Calculated properties

When RuPt₂Al₄ (C2/m, monoclinic) is calculated with r2SCAN, the density of states within about 0.2 eV of the Fermi energy is 0.340 states/eV per atom, the spin polarisation of the electronic states near the Fermi level is -9.64 % and the maximum local spin moment is 0.387 μB.

When CaC₂ (I4/mmm, tetragonal) (-3.6% biaxial strain in the (110) plane, other dimensions held) is calculated with PBEsol, the hole effective mass (harmonic mean over directions) is 1.726 m₀, the strain energy per atom is 28.93 meV atom⁻¹ and the average in-plane stress (tensile positive) is -9.083 GPa.